Calculated properties

crystal; space group; case; functional; remark; result; experiment
ordered Si0.5Ge0.25Sn0.25; P3m1; at a pressure of 1.5 GPa; LDA (VWN); -; calculated band gap 0.0 eV; -
hexagonal chromium disilicide; -; -3% (0001) biaxial strain; DD-r2SCANH; -; calculated band gap 0.9 eV; unstrained CrSi2 (C40, P6222): band gap = 0.35 eV (thermal gap, resistivity and Hall effect)
BeZn3SeTe3; Pmm2; -; PBEsol; -; "wavenumber of the lowest-lying optical phonon at the Brillouin zone centre (negative if imaginary) 49.24 1/cm; one-third of the trace of the high-frequency dielectric tensor 8.363; mean long-wavelength refractive index 2.892"; -
LiYRhSb; F-43m; -; mBEEF; -; ΔHf -1.0 eV per atom; -
LiIrS2; R-3m; -; PBEsol; doubtful: two programs disagree under PBEsol; wavenumber of the lowest-lying optical phonon at the Brillouin zone centre (negative if imaginary) 93.71 1/cm; -
ordered Sn0.75Si0.25O2; Immm; -; PBEsol; -; "hole conductivity effective mass (directional harmonic mean) 1.380 m_e; isotropic shear modulus μ (Hill approximation) 90.87 GPa; Hill-averaged Young's modulus 237.5 GPa; Poisson's ratio (Voigt–Reuss–Hill average) 0.306; isotropic aggregate VP 7.127 km/s"; -
ordered Mg0.5Cd0.5GeP1.5As0.5; P1; -; HSE06; -; calculated band gap 1.9 eV; -
HfSnO4; I-4m2; +1.6% biaxial strain in the (110) plane; r²SCAN; -; lattice strain Δd/d0 of the (110) planes -1.956 %; -
CaLaCuGa; F-43m; -; HSEsol; -; wavenumber of the lowest-lying optical phonon at the Brillouin zone centre (negative if imaginary) 71.38 1/cm; -
ordered Sn0.375Si0.125Ge0.5; Cm; uniaxial strain ε = +1.5% along [001]; PBEsol; without LO-TO splitting; maximum zone-center phonon frequency (no LO-TO splitting) 330 1/cm; -
1T-titanium disulphide; P-3m1; -; LDA; -; "average DOS within approximately ±0.2 eV of the Fermi level 0.236 states/eV per atom; average vF 3.847 10⁵ m/s"; -
SrInO6I; P312; -; PET-MAD-S 1.6 (machine-learned potential); -; wavenumber of the lowest-lying optical phonon at the Brillouin zone centre (negative if imaginary) 85.54 1/cm; -
ordered Sb2Te1.25S1.75; Pm; -; r2SCAN+D3(BJ); -; "mass density 5.240 g cm⁻³; average nearest-neighbor distance 2.621 Å; a-axis length 11.42 Å; b lattice parameter 4.009 Å; lattice parameter c 12.71 Å; β angle of the conventional unit cell 90.22 deg"; -
Sr2SSe; R-3m; -; PBEsol; -; calculated band gap 2.1 eV; -
HfCuZn; Immm; -; PBEsol; -; ΔHf -0.2 eV per atom; -
Ag6AsPS8; Pm; uniaxial ε_[100] = -2.4%, ε⊥ = 0; vdW-DF-cx; -; calculated band gap 0.8 eV; -